Q: What does PBEsol give for MgZrPdAg (F-43m)?
A: The electronic density of states near the Fermi level (within about 0.2 eV) is 0.775 states/eV per atom, the average Fermi velocity is 4.005 10⁵ m/s, the GH is 34.44 GPa, the Young's modulus E in the Hill approximation is 94.21 GPa, the elastic stiffness c11 is 148.4 GPa and the elastic stiffness c12 is 104.0 GPa.